Calculated properties

Calculations on the (111) face of CaF2-type cobalt disilicide (12.3 Å thick film) with PET-MAD-S 1.6 (machine-learned potential) yield a surface energy of 1.50 J/m².
With DFT (PBE), we obtain for ordered In0.75Ga0.25As [P3m1] an energy of formation of -0.23 eV per atom.
Calculations on a (110) film of GaN (about 11 Å thick, with In for the outermost Ga) with MS2 yield an electron affinity of 4.42 eV.
Calculations on the (010) face of platinum digermanide [Pnnm] (9.3 Å thick film) with r2SCAN meta-GGA yield a density of states within about 0.2 eV of the Fermi level of 0.591 states/eV per atom.
Calculations on Mn_B⁰ in AlB2-type manganese diboride (B-rich case, periodic cell with 24 atoms) with DFT (PBE) yield a defect formation energy of 4.47 eV.
Calculations on the (11-20) face of ordered Cd0.5Hg0.5S [R3m] (8.3 Å thick film) with DFT (PBEsol) yield an electron affinity of 4.65 eV.
With DFT (PBEsol), we obtain for the (110) face of rock-salt cesium chloride [Fm-3m] (14.6 Å thick film) an electron affinity of 1.19 eV.
With PET-OMat-S (machine-learned potential), we obtain for Al substituting for Pb (site 1 of 2) in Pb3CdSe4 [R-3m] (1 in 12) a substitution energy of 0.24 eV.